Simulation summary

1. non-crystalline SiO2 with 4.1 surface OH per nm², reaction O-H* + O-SiMe2Cl* → (O)2SiMe2* + HCl (later ligand exchange; following O-H* + SiMe2Cl2 → O-SiMe2Cl* + HCl; the grafted Si is bonded to one O of the surface), 1.45 nm² simulation cell: transition-state theory on HSE06-D3(BJ)//r2SCAN+rVV10 (remark: r2SCAN+rVV10 missed its lab check on barriers; one patch of a glass that a learned potential made) log10 of the rate constant of crossing the barrier in s⁻¹ (100 °C) -6.8, log10 of the rate constant of crossing the barrier in s⁻¹ (200 °C) -2.9, log10 of the rate constant of crossing the barrier in s⁻¹ (300 °C) -0.4, log10 of the rate constant of crossing the barrier in s⁻¹ (400 °C) 1.4
2. clean Si(001)-(2×1) under +1.5% biaxial strain, reaction SiH2Cl2(g) → SiHCl2* + H* (dissociative adsorption) at the two atoms of one dimer (bare Si and bare Si), 2.44 nm² simulation cell: transition-state theory on r2SCAN+rVV10 (remark: this method missed its lab check on barriers) log10 of the rate constant of crossing the barrier in s⁻¹ (from the adsorbed state, 800 °C) 10.7, log10 of the rate constant of crossing the barrier in s⁻¹ (from the adsorbed state, 1000 °C) 10.9
3. β-Si3N4(0001) with 6.0 NH2 and 6.0 NH per nm², reaction N-Ta(NMe2)4* + N2H4 → N-Ta(NMe2)3(NHNH2)* + HNMe2 (co-reactant's ligand exchange; following N-H* + Ta(NMe2)5 → N-Ta(NMe2)4* + HNMe2; the grafted Ta is bonded to one NH of the surface), 1.50 nm² cell: transition-state theory on HSE06-D3(BJ)//r2SCAN+rVV10 (remark: r2SCAN+rVV10 missed its lab check on barriers; a higher saddle may lie on the way) log10 of the rate constant of crossing the barrier in s⁻¹ (from the adsorbed state, 100 °C) -5.1, log10 of the rate constant of crossing the barrier in s⁻¹ (from the adsorbed state, 200 °C) -1.4, log10 of the rate constant of crossing the barrier in s⁻¹ (from the adsorbed state, 300 °C) 1.1, log10 of the rate constant of crossing the barrier in s⁻¹ (from the adsorbed state, 400 °C) 2.8
4. hydroxylated α-Al2O3(0001), with 15.3 bridging OH per nm², reaction O-H* + SiI4 → O-SiI3* + HI (first ligand exchange), 1.37 nm² cell: transition-state theory on r2SCAN+rVV10 (remark: this method missed its lab check on barriers) log10 of the rate constant of crossing the barrier in s⁻¹ (from the adsorbed state, 300 °C) 1.3, log10 of the rate constant of crossing the barrier in s⁻¹ (from the adsorbed state, 400 °C) 3.0